DFT results

Task: estimate the PBEsol result for Nb3MoN4 (space group P-6m2, no. 187).
Answer: C33 642.2 GPa, C44 160.5 GPa, Poisson's ratio (Hill) 0.276, isotropic aggregate VP 8.262 km s⁻¹, transverse elastic wave velocity in the polycrystal 4.596 km s⁻¹ and θD from elastic constants 700.7 K

Q: What does PBEsol give for InAlN2 (space group R-3m)?
A: The C33 is 469.2 GPa, the C44 is 121.4 GPa, the Poisson's ratio (Hill) is 0.241, the isotropic aggregate VP is 7.635 km s⁻¹, the transverse elastic wave velocity in the polycrystal is 4.462 km s⁻¹ and the θD from elastic constants is 674.5 K.